First-principles data

M05 gives Ca2Si in Fm-3m (+4.5% uniaxial strain along [001], other dimensions held) a calculated min. direct gap of 1.638 eV. Experiment gives unstrained Ca2Si (Pnma) a band gap of 0.9 eV (298 K, from conductivity slope or optical absorption edge, not stated which).
HSE06 hybrid DFT gives TaCr2Mn in F-43m an elastic constant C44 of 85.07 GPa, a Hill-averaged Poisson ratio of 0.302, a polycrystalline longitudinal sound velocity of 6.111 km/s, a speed of sound (shear waves, polycrystal) of 3.252 km/s and a Debye characteristic temperature from elastic data of 464.4 K.
MACE-MPA-0 (machine-learned potential) predicts that CdPb3S4 in Pm-3m has a formation energy from the elements of -0.5 eV atom⁻¹.
GFN1-xTB (tight binding) gives GeSi3 in P2/m an average volume per atom of 23 Å3/atom.
r2SCAN meta-GGA gives Y2SiTe in P4/mmm (remark: without LO-TO splitting) a highest optical phonon frequency at Γ of 233 cm⁻¹.
TPSS predicts that Co2Sn2Ge in P-3m1 (on the lattice of Co2Al2Ge) has an electronic DOS in a window of about ±0.2 eV centered on the Fermi energy of 0.334 states/eV per atom.
DFT (PBEsol) gives Ta3Mo3Pt2 in R32 a B0 of 264 GPa.
DFT (PBEsol) gives Ti5Ir in Cmmm a formation energy from the elements of -0.3 eV atom⁻¹.